Simulation summary

Calculations on niobium diffusing interstitially in MoP (P-6m2) with RPBE on r²SCAN geometries (remark: not checked against measurements) yield a migration energy in the (001) plane of 1.36 eV, an Em (3D) of 1.66 eV, a highest saddle-point energy along the Nb diffusion path relative to bulk Nb of 7.65 eV, a ΔE (true interstitial − most stable form, on a host atom's site) of 0.66 eV and an activation energy for migration as a true interstitial, with no stop on a host atom's site of 0.70 eV.
With DFT-r2SCAN, we obtain for diffusion of the pair of substitutional Ti and a vacancy on Rh sites along the Σ3 (112)[1-10] symmetric tilt grain boundary in CsCl-type RhAl (remark: not checked against measurements; a path might leave an antisite behind) an energy barrier to migration along [1-10] of 3.20 eV.